Calculated properties

- Si(100)-(2×1), with one H on each dimer atom, band of the skeletal bend at N bonded to two C and Si (mixed with the motion of the slab's own bonds; one mode per cell) at the reacting site after the step Si-H* + Hf(NEtMe)4 → Si-NEtMe* + HfH(NEtMe)3, 1.2 nm² cell: PBEsol (remark: not checked against measurements; the product may have lower forms; less sure, as it couples to atoms that were held) out-of-plane IR intensity per cell 0.3 km/mol
- α-cristobalite SiO2(101) with 4.9 single silanols per nm², band of the C-C stretch of CH2 bonded to C and Si (mixed with the rock of CH3 bonded to C; C-C stretch of CH3 bonded to C; the lower in wavenumber of 2 such; one mode per cell) at the reacting site after the step O-H* + Si(nPr)(OMe)3 → O-Si(nPr)(OMe)2* + MeOH, 1.6 nm² cell: r²SCAN+rVV10 (remark: not checked against measurements; the product may have lower forms) out-of-plane IR intensity per cell 0.1 km/mol